Computed values

Crystal; Space group; System; Functional; Result
monoclinic Sc2BiCsSe6; No. 8; -; PET-MAD, harmonic (on a structure that the potential relaxed and DFT didn't); "frequency of the softest zone-centre optic mode with a machine-learning interatomic potential (negative when imaginary) 33 1/cm; ML-potential frequency of the top Gamma-point phonon excluding the LO shift 263 1/cm; lowest phonon frequency at cell-doubling wavevectors from a machine-learning potential (negative if imaginary) 13 1/cm; most negative phonon frequency (MLIP, 0 if no imaginary modes) 0 1/cm; highest phonon frequency from a machine-learned interatomic potential 295 1/cm; ⟨ω_ph⟩ (ML potential) 127 1/cm"
monoclinic BePt2Ti2Si; No. 11; element: Be; PET-MAD, harmonic (on a structure that the potential relaxed and DFT didn't); "frequency of the softest zone-centre optic mode with a machine-learning interatomic potential (negative when imaginary) 85 1/cm; ML-potential frequency of the top Gamma-point phonon excluding the LO shift 544 1/cm; lowest phonon frequency at cell-doubling wavevectors from a machine-learning potential (negative if imaginary) 58 1/cm; most negative phonon frequency (MLIP, 0 if no imaginary modes) 0 1/cm; highest phonon frequency from a machine-learned interatomic potential 555 1/cm; ⟨ω_ph⟩ (ML potential) 240 1/cm"
Rb2CuC3; R3m; -; a learned potential, harmonic, on a structure that the potential relaxed and DFT didn't; "frequency of the softest zone-centre optic mode with a machine-learning interatomic potential (negative when imaginary) 25 1/cm; ML-potential frequency of the top Gamma-point phonon excluding the LO shift 1982 1/cm; lowest phonon frequency at cell-doubling wavevectors from a machine-learning potential (negative if imaginary) 9 1/cm; most negative phonon frequency (MLIP, 0 if no imaginary modes) 0 1/cm; highest phonon frequency from a machine-learned interatomic potential 1982 1/cm; ⟨ω_ph⟩ (ML potential) 332 1/cm"
trigonal Li2PtO6H6; No. 162; -; a learned potential, harmonic, on a structure that the potential relaxed and DFT didn't; "frequency of the softest zone-centre optic mode with a machine-learning interatomic potential (negative when imaginary) -370 1/cm; ML-potential frequency of the top Gamma-point phonon excluding the LO shift 3783 1/cm; lowest phonon frequency at cell-doubling wavevectors from a machine-learning potential (negative if imaginary) -410 1/cm; most negative phonon frequency (MLIP, 0 if no imaginary modes) -423 1/cm; highest phonon frequency from a machine-learned interatomic potential 3809 1/cm"